Calculated properties

- amorphous In-Zn mixed oxide with a molar In-to-Zn ratio of 2:1, O atom (neighbours In at 2.13 Å (which has 6 O), In at 2.18 Å (5 O), In at 2.19 Å (6 O), In at 2.23 Å (4 O); 2.61 Å from the defect) at an O vacancy with one H 3.1 Å away (charge 0; as H on metal; the missing O was bonded to 3 In and 1 Zn; the metals nearest to the vacant site are In at 1.8 Å, In at 2.2 Å, In at 2.2 Å, In at 3.4 Å and In at 3.5 Å): HSE06 on r²SCAN geometries (remark: not checked against measurements; a learned potential made the glass; the structure isn't a minimum in HSE06; this form is never the stable one in HSE06) isotropic ¹⁷O hyperfine coupling -23.3 MHz, principal ¹⁷O hyperfine value (smallest in size) -14.2 MHz, principal ¹⁷O hyperfine value (middle in size) -14.6 MHz, principal ¹⁷O hyperfine value (largest in size) -41.0 MHz
- amorphous InGaZnO_x (In/Ga/Zn molar ratio 2/3/1), O atom (neighbours Ga at 1.89 Å (which has 3 O), Zn at 1.99 Å (4 O), Zn at 2.01 Å (4 O), Zn at 2.20 Å (5 O); 3.11 Å from the defect) at an O vacancy (charge +1; the missing O was bonded to 1 In and 2 Ga; nearest metals In at 1.4 Å, Ga at 2.0 Å, Ga at 2.4 Å, In at 3.3 Å and Zn at 3.5 Å): r2SCAN meta-GGA (remark: not checked against measurements; a learned potential made the glass; this form is never the stable one in HSE06) isotropic ¹⁷O hyperfine coupling -39.0 MHz, principal ¹⁷O hyperfine value (smallest in size) -27.7 MHz, principal ¹⁷O hyperfine value (middle in size) -28.0 MHz, principal ¹⁷O hyperfine value (largest in size) -61.2 MHz
- amorphous InGaZnO_x (In/Ga/Zn molar ratio 4/2/3), O atom (neighbours Ga at 1.83 Å (which has 3 O), In at 2.11 Å (6 O), In at 2.14 Å (4 O); 2.7 Å from the defect) at an O vacancy with one H 3.5 Å away (charge 0; as H on metal; the missing O was bonded to 1 In, 1 Ga and 2 Zn; the metals nearest to the vacant site are In at 1.7 Å, In at 2.2 Å, In at 2.3 Å, Zn at 2.9 Å and Ga at 3.4 Å): r2SCAN meta-GGA (remark: not checked against measurements; a learned potential made the glass; this form is never the stable one in HSE06) isotropic ¹⁷O hyperfine coupling -33.4 MHz, principal ¹⁷O hyperfine value (smallest in size) -26.1 MHz, principal ¹⁷O hyperfine value (middle in size) -26.2 MHz, principal ¹⁷O hyperfine value (largest in size) -48.0 MHz
- amorphous Ga-Zn mixed oxide with a molar Ga-to-Zn ratio of 2:1, O atom (neighbours Ga at 1.84 Å (which has 3 O), Ga at 1.88 Å (4 O), Ga at 1.93 Å (5 O); 2.86 Å from the defect) at an O vacancy holding one H (charge 0; as H on metal; the missing O was bonded to 2 Ga and 1 Zn; nearest metals Ga at 1.8 Å, Zn at 2.0 Å, Ga at 2.4 Å, Ga at 2.6 Å and Zn at 3.2 Å): HSE06 on r²SCAN geometries (remark: not checked against measurements; a learned potential made the glass; it may ionize in a larger cell; this form is never the stable one in HSE06) isotropic ¹⁷O hyperfine coupling -43.0 MHz, principal ¹⁷O hyperfine value (smallest in size) -33.6 MHz, principal ¹⁷O hyperfine value (middle in size) -33.9 MHz, principal ¹⁷O hyperfine value (largest in size) -61.4 MHz
- amorphous In-Ga mixed oxide with a molar In-to-Ga ratio of 1:2, O atom (neighbours In at 2.06 Å (which has 6 O), In at 2.10 Å (5 O), In at 2.31 Å (6 O); 3.85 Å from the defect) at an O vacancy holding one H (charge 0; as H on metal; the missing O was bonded to 1 In and 2 Ga; nearest metals Ga at 1.8 Å, Ga at 1.9 Å, In at 2.5 Å, In at 3.3 Å and Ga at 3.4 Å): LAK on r²SCAN geometries (remark: not checked against measurements; a learned potential made the glass; this form is never the stable one in HSE06) isotropic ¹⁷O hyperfine coupling -45.0 MHz, principal ¹⁷O hyperfine value (smallest in size) -34.6 MHz, principal ¹⁷O hyperfine value (middle in size) -34.8 MHz, principal ¹⁷O hyperfine value (largest in size) -65.7 MHz
- amorphous InGaZnO_x (In/Ga/Zn molar ratio 3/1/1), O atom (neighbours Ga at 1.85 Å (which has 3 O), Ga at 1.89 Å (4 O), In at 2.24 Å (4 O); 2.6 Å from the defect) at an O vacancy with one H 3.0 Å away (charge 0; as H on metal; the missing O was bonded to 2 In, 1 Ga and 1 Zn; the metals nearest to the vacant site are In at 2.0 Å, In at 2.1 Å, In at 2.5 Å, Zn at 2.6 Å and Ga at 3.2 Å): HSE06 on r²SCAN geometries (remark: not checked against measurements; a learned potential made the glass; this form is never the stable one in HSE06) isotropic ¹⁷O hyperfine coupling -51.8 MHz, principal ¹⁷O hyperfine value (smallest in size) -42.9 MHz, principal ¹⁷O hyperfine value (middle in size) -43.6 MHz, principal ¹⁷O hyperfine value (largest in size) -68.9 MHz
- amorphous InGaZnO4 (a-InGaZnO4), O atom (neighbours Ga at 1.83 Å (which has 3 O), Zn at 1.91 Å (4 O), Zn at 1.97 Å (4 O); 3.16 Å from the defect) at an O vacancy holding one H (charge 0; as H on metal; the missing O was bonded to 1 Ga and 2 Zn; nearest metals Ga at 1.9 Å, Zn at 1.9 Å, Zn at 2.2 Å, Zn at 3.4 Å and Ga at 3.8 Å): r2SCAN meta-GGA (remark: not checked against measurements; a learned potential made the glass; it may ionize in a larger cell; this form is never the stable one in HSE06) isotropic ¹⁷O hyperfine coupling -85.0 MHz, principal ¹⁷O hyperfine value (smallest in size) -76.0 MHz, principal ¹⁷O hyperfine value (middle in size) -76.0 MHz, principal ¹⁷O hyperfine value (largest in size) -104 MHz
- amorphous InGaZnO_x (In/Ga/Zn molar ratio 4/1/1), O atom (neighbours In at 2.11 Å (which has 4 O), In at 2.11 Å (5 O), In at 2.24 Å (5 O); 2.19 Å from the defect) at an O vacancy with one H 3.5 Å away (charge 0; as H on metal; the missing O was bonded to 2 In, 1 Ga and 1 Zn; the metals nearest to the vacant site are Zn at 1.9 Å, In at 1.9 Å, Zn at 2.7 Å, In at 2.7 Å and In at 3.5 Å): HSE06 on r²SCAN geometries (remark: not checked against measurements; a learned potential made the glass; it may ionize in a larger cell; this form is never the stable one in HSE06) isotropic ¹⁷O hyperfine coupling -58.8 MHz, principal ¹⁷O hyperfine value (smallest in size) -39.2 MHz, principal ¹⁷O hyperfine value (middle in size) -39.8 MHz, principal ¹⁷O hyperfine value (largest in size) -97.4 MHz